Simulation summary

HSE06 run on monoclinic ZrO₂, (Vac(O) + Vac(Zr)) complex, charge -1, spin 1/2, on the O site with 3 Zr at a mean 2.09 Å, about C1 symmetry, nucleus: O with 3 Zr at 2.06 to 2.17 Å, 2.6 Å from the atom with the most spin (remark: this charge is never the stable one) finished: p-orbital spin population in the atom's PAW sphere = 0.038 electrons